a-In-Ga-Zn-O (In:Ga:Zn = 3:1:2) containing an F_i defect, site where it relaxes to a fluoride ion in the -1 charge state, d(F–In) = 2.27, 2.28, 2.44 Å, EF = EC, μ_F = ½E(F2) by HSE06 (remark: a learned potential made the glass; not checked against measurements; one site in one model; includes a lasting rearrangement of the glass) -> charged-state formation energy (q = -1) -2.80 eV
Ni adsorbed on free-standing single-layer 2H-WTe2 by HSE06 (remark: the same atoms are lower as another defect; a hybrid suits the metal reservoir poorly; not checked against measurements) -> neutral defect formation energy referenced to fcc Ni 1.80 eV
a-GaZnO (Ga:Zn = 5:1), Ga atom (bonded to 5 O; 3.55 Å from the defect) at interstitial H (charge -1; as H on metal; nearest metals Ga at 1.5 Å, Ga at 2.7 Å, Ga at 2.8 Å, Ga at 3.2 Å and Zn at 3.4 Å) by r2SCAN (remark: such values missed their lab check; a learned potential made the glass; usually not the lowest form at this charge) -> gallium-71 quadrupolar coupling C_Q -25.7 MHz, EFG tensor asymmetry 0.40
hydroxylated (111)-oriented slab of bixbyite In2O3 with 3.4 bridged OH groups per nm², surface O atom (bonded to In, and to Ta of the adsorbate; 0.3 Å above the adsorbate-free surface's top heavy atom) beside the adsorbed product of the step O-H* + Ta(NMe2)5 → O-Ta(NMe2)4* + HNMe2, adsorbed at an areal density of 0.56/nm² by r²SCAN on r²SCAN+rVV10 geometries (remark: the product may have lower forms) -> Bader charge on O in the ground state -1.15 e, Bader charge on O in the core-hole state, including the charge of the hole -0.72 e
C in Fd-3m, Pt on C's site, charge +1, spin 1/2, about C3v symmetry, nucleus: Pt with 7 C at 1.86 to 2.52 Å, part of the defect, 1.86 Å from the atom with the most spin by PBEsol on HSE06 geometries (remark: transition-metal guests' couplings missed their lab check; the orbital term is left out, and may be large) -> ¹⁹⁵Pt dipolar hyperfine constant A_dip (A∥ = A_iso + 2A_dip) 540 MHz
a free-standing (101) film of 6 cation layers cut from tetragonal (P42/nmc) HfO2, indexed on a 3.6 × 3.6 × 5.2 Å cell, with 2 H2O taken up on each face, doped with 1 Al for Hf and 1 interstitial H per 45 Å² cell, dopants in the second cation layer at the face with the lower vacuum level before doping by one-shot HSE06 on r²SCAN+rVV10 orbitals and geometries (remark: the same calculation in r2SCAN+rVV10 missed its lab check; the doped film is only metastable; the doped film is only metastable with the dopants in the middle) -> solute segregation energy E_segr from the film's mid-thickness (negative for favourable segregation) -0.391 eV per Al
BN in F-43m, C on B's site next to S on N's site, charge +1, spin 1/2, about C3v symmetry, nucleus: S with 3 B at 1.77 Å and 1 C at 1.99 Å, part of the defect, 1.99 Å from the atom with the most spin by r²SCAN on HSE06 geometries -> CQ(³³S) 6.48 MHz, N↑ − N↓ in the atom's Voronoi cell 0.187 electrons
α-Al2O3 in R-3c, silicon substitutional on aluminum adjacent to a zirconium substitutional on aluminum, charge +1, spin 1/2, about C1 symmetry, nucleus: Zr with 6 O at 1.99 to 2.19 Å, part of the defect and with the most spin by HSE06 (remark: not checked against measurements; this charge is never the stable one) -> quadrupolar coupling constant of ⁹¹Zr -46.5 MHz, asymmetry parameter of the electric-field-gradient (EFG) tensor 0.53
perfect face-centred cubic Cu, tension normal to (553) at 0 K, lateral lattice fixed, no shear, smallest cell so no slip is possible, tensile stress positive by PBEsol -> normal traction at 18% strain 23.9 GPa, normal traction at 21% strain 24.6 GPa, normal traction at 24% strain 24.8 GPa, normal traction at 24.75% strain 24.8 GPa, normal traction at 25.5% strain 24.8 GPa, normal traction at 27% strain 24.6 GPa
zinc-blende InP in F-43m, magnesium substitutional on indium adjacent to phosphorus on the indium site, charge 0, spin 1/2, about C1 symmetry, nucleus: In with 4 P at 2.54 to 2.61 Å, 6.46 Å from the atom with the most spin by PBEsol on HSE06 geometries (remark: the isotropic part lacks core polarization) -> indium-115 isotropic HFC constant 146 MHz, axial component of the ¹¹⁵In hyperfine tensor, (A∥ − a_iso)/2 6.46 MHz
amorphous In-Ga oxide (In:Ga = 1:5), O atom (bonded to 3 Ga; 2.76 Å from the defect) at an O vacancy (charge 0; the missing O was bonded to 3 Ga; nearest metals Ga at 1.5 Å, Ga at 2.0 Å, Ga at 2.1 Å, In at 3.5 Å and Ga at 3.7 Å) by r2SCAN (remark: such values missed their lab check; a learned potential made the glass) -> oxygen-17 quadrupolar coupling C_Q 4.85 MHz, EFG tensor asymmetry 0.49
a-InGaO (In:Ga = 3:1), O atom (bonded to 3 In and 1 Ga at 2.05 to 2.16 Å), quenched, defect-free, sample ID 6 by r²SCAN with semicore states (remark: such values missed their lab check; a learned potential made the glass) -> oxygen-17 quadrupolar coupling C_Q -1.80 MHz
Ga1 In1 O4 Zn1 in R3m, oxygen vacancies, ordered approximation, O position with 3 Ga + 1 Zn in the first coordination shell, net defect charge +2 by r²SCAN + T-matrix (remark: not checked against measurements; the defect's scattering is probably a little low; a charged defect's resonance can depend on the cell's size; the change in the bonds probably reaches beyond the atoms calculated; the real, disordered material conducts heat much less well; a lower structure may have been missed; this charge state may not be the stable one) -> minimum resonant phonon-scattering frequency, sharp or broad, from the phase shifts δ(ω) 2.6 THz
chlorine-passivated germanium (001) surface with 2×1 periodicity, neutral Pb atom on Ge's site, 1.28 nm² supercell by r²SCAN+rVV10 -> d_avg of the Pb–host bonds with Pb in atomic layer 6 2.64 Å, d̄(Pb–host), ninth layer 2.63 Å
the reaction N2H4* → NH2NH* + H* on Mo(321) precovered with 12.6 NH per nm², 1.11 nm² cell by r²SCAN+rVV10//rev-vdW-DF2 (remark: the same calculation in rev-vdW-DF2 missed its lab check on clean surfaces' barriers) -> intrinsic activation energy of the surface step, from the adsorbed reactant 0.58 eV, reverse reaction barrier with respect to separately adsorbed products 1.93 eV, change in transition-state energy from the clean surface, with both energies relative to the gas 0.74 eV
rutile TiO2, silver substitutional on titanium, charge -2, spin 1/2, about C2h symmetry, nucleus: O with 2 Ti at 1.87 to 1.92 Å and 1 Ag at 2.10 Å, 2.1 Å from the atom with the most spin, mean of 2 alike by HSE06 -> principal component of A(¹⁷O) with the smallest absolute value -33.1 MHz, ¹⁷O A-tensor eigenvalue of intermediate magnitude -34.3 MHz, ¹⁷O HFC principal value Aii (greatest in magnitude) -98.4 MHz, A_iso^core(¹⁷O) 18.4 MHz
SiO2/Si0.75Ge0.25(110) system with the in-plane lattice parameter fixed to that of Si, O atom (bonded to 1 Si at 1.60 Å and 1 P at 1.60 Å with an angle of 148°; bonded to the added P; 3.0 Å into the amorphous SiO2 from the interface) at a Si dangling bond (backed by three O) with P in place of the Si (charge 0; 4.3 Å into the amorphous SiO2 from the interface) in a stack by r²SCAN ΔSCF on HSE06 geometries (remark: atoms' shifts narrowly missed their lab check; one small model of the interface) -> ΔBE (O 1s, same atom, with defect minus without) 0.01 eV
breaking of the Ge-Si bond in a cluster model of SiGe, GeH2(SiH3)-SiH3, on reaction with HF2⁻ in the aqueous phase, explicit solvation by 4 extra waters, 1 molar etchant, direct channel, not via an adduct by r²SCAN-D4/SMD//B3LYP-D4 (remark: this method missed its lab check; ωB97M-V's barriers for Ge and SiGe are far above those from measured etch rates) -> overall free-energy barrier ΔG‡ (25 °C, largest climb from the reactants or any earlier minimum) 152.5 kJ/mol, log10 of the per-bond transition state theory rate in s⁻¹ at 25 °C in 1 M etchant -13.9
substitutional C on the Si site with added F near the SiO2/4H-SiC{0001} interface, 5.8 Å inside 4H-SiC from interface 1, SiO2/4H-SiC on the (0001) Si face by HISS (remark: one site in one model; includes a wider rearrangement of the stack; the same calculation in HSE06 missed its lab check) -> thermodynamic transition level ε(+3/+1) relative to the 4H-SiC valence band maximum 1.20 eV
reactant-side complex (gas-phase ligand exchange, InH2Cl + BH3 → InH3 + BH2Cl), singlet spin state by ωB97X-D3(BJ) -> In–Cl separation for the bond that undergoes scission in the reaction 2.31 Å, bond order (Mayer) of the In–Cl bond broken on going from reactants to products 1.00, B–H separation for the bond that undergoes scission in the reaction 1.29 Å, bond order (Mayer) of the B–H bond broken on going from reactants to products 0.61, r(In–H) for the bond made in the reaction 1.95 Å, indium-hydrogen bond order from Mayer analysis for the bond that the reaction forms 0.34
gaseous Sc(NHMe)3, name: tris(methylamido)scandium by G0W0@ωB97X-D3(BJ)//ωB97X-D3(BJ) (remark: not checked against measurements) -> binding energy of occupied level 7 counted down from the HOMO, degenerate levels counted once 14.0 eV, binding energy of occupied level 8 counted down from the HOMO, degenerate levels counted once 14.4 eV, binding energy of occupied level 9 counted down from the HOMO, degenerate levels counted once 15.2 eV, binding energy of occupied level 10 counted down from the HOMO, degenerate levels counted once 15.5 eV, binding energy of occupied level 11 counted down from the HOMO, degenerate levels counted once 15.6 eV, binding energy of occupied level 12 counted down from the HOMO, degenerate levels counted once 20.9 eV
all-amorphous Al2O3-on-InGaZnO4 stack, O atom (bonded to 3 Al at 1.77 to 1.83 Å; 2.3 Å from the defect's centre; 4.7 Å into the amorphous Al2O3 from the interface) at an O vacancy (charge 0; 4.3 Å into the amorphous Al2O3 from the interface) in a stack by HSE06 ΔSCF (remark: atoms' shifts narrowly missed their lab check; one small model of the interface) -> ΔBE (O 1s, same atom, with defect minus without) -0.08 eV
substitutional Cu–V_Ni pair diffusion along the Σ3 (111)[1-10] symmetric tilt grain boundary in CsCl-type NiAl by RPBE (remark: not checked against measurements) -> ΔE_seg (reference: same defect in bulk NiAl, negative = segregation favored) -0.38 eV
MoN in Pnma, Ir migration by the vacancy mechanism, on Mo's site, paired with a vacancy of Mo, axes b < c < a by r2SCAN -> net Bader charge of the Ir atom in the transition state 0.70 e, m_Ir at the TS 0.02 μ_B, defect relaxation volume in the saddle-point configuration -0.2 Å^3, d_min(Ir-N) at the TS 2.10 Å, d_min(Ir-Mo) at the TS 2.66 Å